Computed values

* 2×1-reconstructed Ge(100) slab with both atoms of every dimer singly H-terminated, adsorbed product of the step Ge-H* + InMe3 → Ge-InMe2* + CH4, adsorption density 0.78 nm⁻²: r²SCAN on r²SCAN+rVV10 geometries (remark: the product may have lower forms) shift of the vacuum level by the adsorbate (relative to the adsorbate-free surface) -0.33 eV
* Si₀.₅Ge₀.₅(100) with Si–OH and Ge–H on every dimer, alternating sides along the dimer row, intact adsorbed HfCl4, adsorption density 0.82 nm⁻²: r²SCAN on r²SCAN+rVV10 geometries (remark: one random arrangement of the alloy) shift of the vacuum level by the adsorbate (relative to the adsorbate-free surface) 0.79 eV
* silanol-terminated SiO₂ (α-cristobalite, (101) face) with 4.9 single ≡Si–OH sites per nm², reacted Ga(NEt2)3 (turned into C12H31GaN3 (with H from the slab, on O)), adsorption density 0.61 nm⁻²: r²SCAN on r²SCAN+rVV10 geometries (remark: other products may be lower) shift of the vacuum level by the adsorbate (relative to the adsorbate-free surface) -0.91 eV
* clean β-Si₃N₄(101̄0) surface, reacted AlCl3 (split into AlCl (on N) and 2 × Cl (on Si)), adsorption density 0.76 nm⁻²: r²SCAN on r²SCAN+rVV10 geometries (remark: other products may be lower) shift of the vacuum level by the adsorbate (relative to the adsorbate-free surface) 0.21 eV